## monoclinic BaGeS3 (C2/m)
r2SCAN+rVV10 results
electron mass 7° off the [10−1] direction: 0.70 m_e
effective mass of electrons at an angle of 31° to the normal of the ab plane: 1.3 m_e
effective mass of electrons along the crystallographic b axis: 1.5 m_e

## monoclinic Li4PaSe4 (C2/m)
r2SCAN results
effective mass of electrons along the crystallographic b axis: 2.9 m_e

## monoclinic BiCoPaO5 (C2/c)
r2SCAN+U results
electron mass 11° off the [101] direction: 1.3 m_e
effective mass of electrons along the crystallographic b axis: 3.0 m_e
electron mass 4° off the [10−1] direction: 6.6 m_e

## Ge2SeS3 (Cm)
r2SCAN+rVV10 results
effective electron mass at 18° to the a* axis: 0.50 m_e
effective electron mass at 18° to the c direction: 0.68 m_e
effective mass of electrons along the crystallographic b axis: 0.69 m_e

## MnPdCl6 (P-31m)
r2SCAN+U+rVV10 results
conduction-band effective mass parallel to the ab plane: 6.1 m_e
conduction-band effective mass along c: 1.8 m_e

## γs-Li2FeSiO4
r2SCAN+U results
effective electron mass at 5° to the c direction: 0.70 m_e
effective mass of electrons along the crystallographic b axis: 0.75 m_e
effective electron mass at 5° to the a* axis: 0.93 m_e

## orthorhombic TiV2Se4 (Fdd2)
r2SCAN results
electron effective mass along the a axis: 1.7 m_e
effective mass of electrons along the crystallographic b axis: 2.5 m_e
conduction-band effective mass along c: 3.5 m_e

## xanthoconite (Ag3AsS3)
r2SCAN results
effective mass of electrons along the crystallographic b axis: 1.4 m_e
effective electron mass at 10° to the a* axis: 1.4 m_e
effective electron mass at 10° to the c direction: 1.6 m_e

## Rb2CoBr2F2 (C2/m)
r2SCAN+U+rVV10 results
effective mass of electrons along the crystallographic b axis: 36 m_e

## TlAg2AlSe4 (I-4)
r2SCAN+rVV10 results
conduction-band effective mass parallel to the ab plane: 0.093 m_e
conduction-band effective mass along c: 0.097 m_e

## Sr2InIO6 (C2/m)
r2SCAN results
effective electron mass at 6° to the c direction: 0.37 m_e
effective mass of electrons along the crystallographic b axis: 0.41 m_e
effective electron mass at 6° to the a* axis: 0.44 m_e

## monoclinic Rb2RuCl2F4 (C2/m)
r2SCAN+rVV10 results
electron effective mass along the a axis: 6.9 m_e
effective mass of electrons along the crystallographic b axis: 8.2 m_e

## monoclinic Rb2SnAsH (P21/m)
r2SCAN+rVV10 results
effective mass of electrons along the crystallographic b axis: 0.11 m_e
effective electron mass at 12° to the c direction: 0.30 m_e
effective electron mass at 12° to the a* axis: 1.7 m_e

## rhombohedral YBO3 (R-3c)
r2SCAN results
conduction-band effective mass parallel to the ab plane: 1.2 m_e
conduction-band effective mass along c: 1.2 m_e

## rhombohedral K4CePr3S8 (R-3m)
r2SCAN+rVV10 results
conduction-band effective mass parallel to the ab plane: 0.62 m_e
conduction-band effective mass along c: 0.76 m_e

## Pb4Zr3TiO12 (I4mm)
r2SCAN results
conduction-band effective mass parallel to the ab plane: 0.39 m_e
conduction-band effective mass along c: 0.28 m_e

## tetragonal Al2SbP (I-42d)
r2SCAN+rVV10 results
conduction-band effective mass parallel to the ab plane: 0.29 m_e
conduction-band effective mass along c: 0.62 m_e

## orthorhombic Na2CuNiF7 (Imma)
r2SCAN+U results
electron effective mass along the a axis: 1.5 m_e
effective mass of electrons along the crystallographic b axis: 1.8 m_e
conduction-band effective mass along c: 23 m_e

## PdRuCl6 (C2/m)
r2SCAN+rVV10 results
conduction-band effective mass along c: 2.2 m_e
effective electron mass along a*: 7.7 m_e
effective mass of electrons along the crystallographic b axis: 43 m_e

## rhombohedral FrCmTe2 (R-3m)
r2SCAN+rVV10 results
conduction-band effective mass parallel to the ab plane: 0.47 m_e
conduction-band effective mass along c: 0.70 m_e

## triclinic Mg2VWO6 (P1)
r2SCAN+U results
electron effective mass along a direction 18° from [100]: 1.9 m_e
effective mass of electrons at an angle of 11° to the normal of the ab plane: 3.0 m_e
electron mass 15° off the [1−10] direction: 6.1 m_e

## CsIBr2 (R-3m)
r2SCAN+rVV10 results
conduction-band effective mass parallel to the ab plane: 2.5 m_e
conduction-band effective mass along c: 0.89 m_e

## K2Ge(OH)6 (R-3)
r2SCAN results
conduction-band effective mass parallel to the ab plane: 0.45 m_e
conduction-band effective mass along c: 0.44 m_e

## ordered inverse spinel Zn2TiO4
r2SCAN results
conduction-band effective mass parallel to the ab plane: 2.4 m_e
conduction-band effective mass along c: 1.6 m_e

## tetragonal Ba2NF (I41/amd)
r2SCAN results
conduction-band effective mass parallel to the ab plane: 0.36 m_e
conduction-band effective mass along c: 1.2 m_e

## triclinic C11H10N2 (P-1)
r2SCAN+rVV10 results
effective mass of electrons at an angle of 15° to the normal of the ab plane: 3.4 m_e
electron effective mass at 13° from the normal to the ac plane: 4.4 m_e
electron effective mass along a direction 15° from [100]: 12 m_e

## monoclinic Fr2US3 (C2/m)
r2SCAN+rVV10 results
effective mass of electrons along the crystallographic b axis: 8.2 m_e
electron effective mass along the a axis: 18 m_e

## Ca2SnO4 (Pbam)
r2SCAN results
conduction-band effective mass along c: 0.33 m_e
electron effective mass along the a axis: 0.42 m_e
effective mass of electrons along the crystallographic b axis: 0.46 m_e

## trigonal Rb3NdV2O8 (P-3m1)
r2SCAN results
conduction-band effective mass parallel to the ab plane: 1.2 m_e
conduction-band effective mass along c: 3.0 m_e

## monoclinic Tl2CeBiS4 (P2/m)
r2SCAN+rVV10 results
effective mass of electrons along the crystallographic b axis: 0.26 m_e
electron effective mass along [101]: 0.26 m_e
electron mass 6° off the [10−1] direction: 1.1 m_e

## tetragonal Na2GaAlSe4 (I-4)
r2SCAN+rVV10 results
conduction-band effective mass parallel to the ab plane: 0.25 m_e
conduction-band effective mass along c: 0.27 m_e

## RbPuGeS3 (P21/m)
r2SCAN+rVV10 results
effective mass of electrons along the crystallographic b axis: 0.26 m_e
electron effective mass along a direction 2° from [100]: 7.5 m_e
effective mass of electrons at an angle of 2° to the normal of the ab plane: 24 m_e